At the r2SCAN+rVV10 level, TiAt2Br (Amm2, No. 38) shows an electron density of states mass of 8.6 m_e, an effective density of conduction states at 300 K of 6.4e+20 per cm³, a distance to the next conduction band of 0.00 eV, a hole mass of 1.9 m_e, a hole density of states mass of 4.8 m_e and an effective density of valence states at 300 K of 2.7e+20 per cm³.
At the r2SCAN meta-GGA level, KNa2PtO2 (Pnnm) shows an electron density of states mass of 20 m_e, an effective density of conduction states at 300 K of 2.3e+21 per cm³, a distance to the next conduction band of its spin of 1.64 eV, a hole mass of 12 m_e, a hole density of states mass of 10 m_e and an effective density of valence states at 300 K of 8.2e+20 per cm³.
According to r2SCAN+U, MgNiSi2O6 (C2/c, No. 15) has an electron density of states mass of 9.5 m_e, an effective density of conduction states at 300 K of 7.3e+20 per cm³, a distance to the next conduction band of its spin of 0.00 eV, a hole mass of 8.4 m_e, a hole density of states mass of 12 m_e and an effective density of valence states at 300 K of 9.9e+20 per cm³.
According to r2SCAN+rVV10, PbEr2Se4 (Pnma, No. 62) has an electron density of states mass of 3.1 m_e, an effective density of conduction states at 300 K of 1.4e+20 per cm³, a distance to the next conduction band of 0.00 eV, a hole mass of 1.0 m_e, a hole density of states mass of 1.4 m_e and an effective density of valence states at 300 K of 4.1e+19 per cm³.
According to r2SCAN+U, Ni5P6TeO24 (R3, No. 146) has an electron density of states mass of 6.1 m_e, an effective density of conduction states at 300 K of 3.8e+20 per cm³, a distance to the next conduction band of its spin of 0.09 eV, a hole mass of 11 m_e, a hole density of states mass of 8.4 m_e and an effective density of valence states at 300 K of 6.1e+20 per cm³.
At the r2SCAN+rVV10 level, RbLi2PuI6 (R3) shows an electron density of states mass of 12 m_e, an effective density of conduction states at 300 K of 1.1e+21 per cm³, a distance to the next conduction band of its spin of 0.01 eV, a distance to the conduction bottom of the other spin of 1.73 eV, a hole density of states mass of 20 m_e and an effective density of valence states at 300 K of 2.2e+21 per cm³.
According to r2SCAN meta-GGA, CsCmNb2O7 (Pmc21) has an electron density of states mass of 2.6 m_e, an effective density of conduction states at 300 K of 1.1e+20 per cm³, a distance to the next conduction band of its spin of 0.01 eV, a hole mass of 6.3 m_e, a hole density of states mass of 6.8 m_e and an effective density of valence states at 300 K of 4.5e+20 per cm³.
At the r2SCAN+rVV10 level, (HCl)2(Cl2) (Cm, No. 8) shows an electron density of states mass of 4.7 m_e, an effective density of conduction states at 300 K of 2.5e+20 per cm³, a distance to the next conduction band of 3.22 eV, a hole mass of 3.7 m_e, a hole density of states mass of 8.4 m_e and an effective density of valence states at 300 K of 6.1e+20 per cm³.
According to r2SCAN meta-GGA, Na6O(PO4)I (F-43m) has an electron density of states mass of 0.42 m_e, an effective density of conduction states at 300 K of 6.8e+18 per cm³, a distance to the next conduction band of 2.51 eV, a hole density of states mass of 45 m_e, an effective density of valence states at 300 K of 7.5e+21 per cm³ and a distance to the next valence band of 0.00 eV.
According to r2SCAN meta-GGA, LiAc4AuO8 (Cmmm, No. 65) has an electron density of states mass of 3.0 m_e, an effective density of conduction states at 300 K of 1.3e+20 per cm³, a distance to the next conduction band of 2.98 eV, a hole mass of 4.5 m_e, a hole density of states mass of 9.9 m_e and an effective density of valence states at 300 K of 7.8e+20 per cm³.
At the r2SCAN+U+rVV10 level, Mg2MnBr6 (P-31m) shows an electron density of states mass of 9.7 m_e, an effective density of conduction states at 300 K of 7.6e+20 per cm³, a distance to the next conduction band of its spin of 0.00 eV, a hole mass of 9.1 m_e, a hole density of states mass of 20 m_e and an effective density of valence states at 300 K of 2.3e+21 per cm³.
According to r2SCAN+rVV10, Ag2PbHgBr6 (R3, No. 146) has an electron density of states mass of 2.6 m_e, an effective density of conduction states at 300 K of 1e+20 per cm³, a distance to the next conduction band of 1.76 eV, a hole mass of 1.2 m_e, a hole density of states mass of 4.6 m_e and an effective density of valence states at 300 K of 2.4e+20 per cm³.
According to r2SCAN+U, Zr3VF15 (R-3c, No. 167) has an electron density of states mass of 13 m_e, an effective density of conduction states at 300 K of 1.1e+21 per cm³, a distance to the next conduction band of its spin of 0.00 eV, a distance to the conduction bottom of the other spin of 1.11 eV, a hole mass of 48 m_e and a hole density of states mass of 22 m_e.
According to r2SCAN meta-GGA, LaO(NO3) (Pmmn, No. 59) has an electron density of states mass of 7.3 m_e, an effective density of conduction states at 300 K of 5e+20 per cm³, a distance to the next conduction band of 0.64 eV, a hole mass of 2.2 m_e, a hole density of states mass of 3.7 m_e and an effective density of valence states at 300 K of 1.8e+20 per cm³.
According to r2SCAN+rVV10, VAt2 (P-3m1, No. 164) has an electron density of states mass of 5.4 m_e, an effective density of conduction states at 300 K of 3.2e+20 per cm³, a distance to the next conduction band of its spin of 0.02 eV, a hole mass of 6.4 m_e, a hole density of states mass of 6.0 m_e and an effective density of valence states at 300 K of 3.7e+20 per cm³.
At the r2SCAN+rVV10 level, CH4EuNaO7P2 (P21/c) shows an electron density of states mass of 16 m_e, an effective density of conduction states at 300 K of 1.6e+21 per cm³, a distance to the next conduction band of its spin of 0.00 eV, a distance to the conduction bottom of the other spin of 3.88 eV, a hole mass of 39 m_e and a hole density of states mass of 13 m_e.
According to r2SCAN+rVV10, C9H13N5S2 (P-1, No. 2) has an electron density of states mass of 7.3 m_e, an effective density of conduction states at 300 K of 5e+20 per cm³, a distance to the next conduction band of 0.01 eV, a hole mass of 5.6 m_e, a hole density of states mass of 5.4 m_e and an effective density of valence states at 300 K of 3.2e+20 per cm³.
At the r2SCAN+rVV10 level, C3H9Br3P2 (P21/c, No. 14) shows an electron density of states mass of 3.2 m_e, an effective density of conduction states at 300 K of 1.5e+20 per cm³, a distance to the next conduction band of 0.00 eV, a hole mass of 2.1 m_e, a hole density of states mass of 4.1 m_e and an effective density of valence states at 300 K of 2.1e+20 per cm³.
According to r2SCAN+rVV10, TlAgInCl6 (C2, No. 5) has an electron density of states mass of 14 m_e, an effective density of conduction states at 300 K of 1.3e+21 per cm³, a distance to the next conduction band of its spin of 2.79 eV, a hole mass of 3.3 m_e, a hole density of states mass of 3.7 m_e and an effective density of valence states at 300 K of 1.8e+20 per cm³.
According to r2SCAN+rVV10, GdHIBr (P63mc) has an electron density of states mass of 45 m_e, an effective density of conduction states at 300 K of 7.5e+21 per cm³, a distance to the next conduction band of its spin of 0.00 eV, a hole mass of 1.1 m_e, a hole density of states mass of 2.5 m_e and an effective density of valence states at 300 K of 9.7e+19 per cm³.
At the r2SCAN meta-GGA level, YRuO3 (Pnma, No. 62) shows an electron density of states mass of 5.5 m_e, an effective density of conduction states at 300 K of 3.2e+20 per cm³, a distance to the next conduction band of its spin of 0.00 eV, a hole mass of 2.2 m_e, a hole density of states mass of 6.6 m_e and an effective density of valence states at 300 K of 4.2e+20 per cm³.
At the r2SCAN+rVV10 level, Na2SbAsTe4 (P2/m, No. 10) shows an electron density of states mass of 0.20 m_e, an effective density of conduction states at 300 K of 2.2e+18 per cm³, a distance to the next conduction band of 0.60 eV, a hole mass of 0.63 m_e, a hole density of states mass of 1.6 m_e and an effective density of valence states at 300 K of 5.1e+19 per cm³.
According to r2SCAN+rVV10, C17H8F3N5 (P-1, No. 2) has an electron density of states mass of 7.2 m_e, an effective density of conduction states at 300 K of 4.9e+20 per cm³, a distance to the next conduction band of 0.10 eV, a hole mass of 6.5 m_e, a hole density of states mass of 5.0 m_e and an effective density of valence states at 300 K of 2.8e+20 per cm³.
According to r2SCAN+rVV10, Na2CaCeTe4 (P2/m, No. 10) has an electron density of states mass of 39 m_e, an effective density of conduction states at 300 K of 6e+21 per cm³, a distance to the next conduction band of 0.00 eV, a hole mass of 1.6 m_e, a hole density of states mass of 3.7 m_e and an effective density of valence states at 300 K of 1.8e+20 per cm³.
At the r2SCAN meta-GGA level, Na3AsSO3·7H2O (P21, No. 4) shows an electron density of states mass of 0.54 m_e, an effective density of conduction states at 300 K of 1e+19 per cm³, a distance to the next conduction band of 0.78 eV, a hole mass of 22 m_e, a hole density of states mass of 15 m_e and an effective density of valence states at 300 K of 1.5e+21 per cm³.
At the r2SCAN meta-GGA level, Ba2Ag(BO3)2 (C2/m, No. 12) shows an electron density of states mass of 5.4 m_e, an effective density of conduction states at 300 K of 3.2e+20 per cm³, a distance to the next conduction band of its spin of 3.66 eV, a hole mass of 0.83 m_e, a hole density of states mass of 4.3 m_e and an effective density of valence states at 300 K of 2.2e+20 per cm³.
At the r2SCAN meta-GGA level, KSrPO4 (Pnma, No. 62) shows an electron density of states mass of 0.48 m_e, an effective density of conduction states at 300 K of 8.3e+18 per cm³, a distance to the next conduction band of 1.13 eV, a hole mass of 4.1 m_e, a hole density of states mass of 4.7 m_e and an effective density of valence states at 300 K of 2.6e+20 per cm³.
At the r2SCAN+U+rVV10 level, CsLiVCl6 (P312) shows an electron density of states mass of 12 m_e, an effective density of conduction states at 300 K of 1.1e+21 per cm³, a distance to the next conduction band of its spin of 0.00 eV, a distance to the conduction bottom of the other spin of 0.85 eV, a hole mass of 13 m_e and a hole density of states mass of 7.9 m_e.
At the r2SCAN meta-GGA level, Na2MgHf2S6 (C2/m) shows an electron density of states mass of 1.0 m_e, an effective density of conduction states at 300 K of 2.7e+19 per cm³, a distance to the next conduction band of 0.43 eV, a hole mass of 0.80 m_e, a hole density of states mass of 2.0 m_e and an effective density of valence states at 300 K of 7.2e+19 per cm³.
At the r2SCAN meta-GGA level, Sr2PO3N (Pnma, No. 62) shows an electron density of states mass of 0.50 m_e, an effective density of conduction states at 300 K of 8.9e+18 per cm³, a distance to the next conduction band of 0.43 eV, a hole mass of 1.5 m_e, a hole density of states mass of 4.2 m_e and an effective density of valence states at 300 K of 2.2e+20 per cm³.
According to r2SCAN meta-GGA, RaZnOS (Cmcm) has an electron density of states mass of 0.25 m_e, an effective density of conduction states at 300 K of 3.1e+18 per cm³, a distance to the next conduction band of 1.05 eV, a hole mass of 0.81 m_e, a hole density of states mass of 1.1 m_e and an effective density of valence states at 300 K of 2.9e+19 per cm³.
According to r2SCAN meta-GGA, NaLiMgGe (F-43m, No. 216) has an electron density of states mass of 0.56 m_e, an effective density of conduction states at 300 K of 1.1e+19 per cm³, a distance to the next conduction band of 0.95 eV, a hole mass of 0.28 m_e, a hole density of states mass of 1.3 m_e and an effective density of valence states at 300 K of 3.6e+19 per cm³.